ZrVAl$_{2}$ (I4/mmm, #139) by HSE06 => calculated VBM–CBM gap 0.00 eV
BaAg$_{2}$AlS$_{4}$ (I222, #23) by vdW-DF2 => volume 25.1 Å3/atom
TaWNb$_{2}$P$_{4}$ (Fmm2, #42) by PBEsol => Debye temperature (elastic) 515.2 K
Ta$_{2}$NbAsB$_{2}$ (Amm2, #38) by r2SCAN+D3(BJ) => E$_{form}$ -0.08 eV atom⁻¹
BaAl$_{2}$TiO$_{6}$ (R$\bar{3}$, #148) by DD-r2SCANH => calculated direct band gap 6.665 eV
NbTiSi$_{2}$ (Amm2, #38) by optB88-vdW => E$_{form}$ -0.57 eV atom⁻¹
NaAgCl$_{2}$ (P$\bar{4}$m2, #115) by PBEsol => bulk modulus K 22 GPa
LaAuO$_{2}$ (R$\bar{3}$m, #166), at 8 gigapascals by vdW-DF-C09 => volume 18.0 Å3/atom
Mg$_{2}$Pb$_{2}$SnS$_{5}$ (R3m, #160), uniaxial strain ε = -1.2% along [0001] by HISS => calculated direct band gap 1.359 eV, strain energy per atom 0.859 meV per atom, stress along the uniaxial loading direction (positive for tension) -1.015 GPa
YScO$_{4}$ (Cm, #8), -1% (010) biaxial strain by HSE06 => calculated VBM–CBM gap 5.51 eV
AgHgBi$_{2}$As$_{2}$ (Pm, #6) by PET-OMat-S (machine-learned potential) (remark: without LO-TO splitting) => highest phonon wavenumber at q = 0 (without LO–TO splitting) 147 cm-1
InSbS$_{3}$ (Pmn2$_{1}$, #31) by rVV10 => volume 25.4 Å3/atom